Formula	Symmetry	System	Functional	Remark	Result
CoNiSi4	P4/mmm	-1.5% uniaxial strain along [001]	DFT-PBE	-	DOS within ~0.2 eV of EF 0.188 states/eV per atom
MnHg2Ge2	Fmmm, no. 69	-	DFT-PBEsol	not the ground state	DOS within ~0.2 eV of EF 0.390 states/eV per atom; spin polarisation in the vicinity of the Fermi level 46.19 %; maximum local spin moment 0.778 μ_B
In2Ga2N3As	R3m, no. 160	-	DFT-r2SCAN	-	DOS within ~0.2 eV of EF 0.161 states/eV per atom
Fe2Ni	P-3m1, no. 164	-	DFT (LDA)	-	DOS within ~0.2 eV of EF 1.365 states/eV per atom; Fermi-surface average of vF 2.446 10⁵ m/s; spin polarisation in the vicinity of the Fermi level -10.06 %; maximum local spin moment 2.228 μ_B
InLiO	P4/mmm, no. 123	-	rev-vdW-DF2	-	DOS within ~0.2 eV of EF 0.168 states/eV per atom; Fermi-surface average of vF 7.335 10⁵ m/s
BaSrCuO3	Imm2	-	DFT (LDA)	-	DOS within ~0.2 eV of EF 0.115 states/eV per atom
V6GaSi	Pm-3, no. 200	-	DFT-PBE	-	DOS within ~0.2 eV of EF 1.612 states/eV per atom
TaGa3	I4/mmm	-	DFT-PBE	-	DOS within ~0.2 eV of EF 0.215 states/eV per atom; Fermi-surface average of vF 3.717 10⁵ m/s